| compound | symmetry | method | elastic constant C11 [GPa] | elastic constant C12 [GPa] | elastic constant C13 [GPa] | elastic constant C33 [GPa] | elastic constant C44 [GPa] |
|---|---|---|---|---|---|---|---|
| ordered InSe0.75S0.25 | P6_3mc, no. 186 | r²SCAN+rVV10 | 72.9 | 25.2 | 12.9 | 34.0 | 9.6 |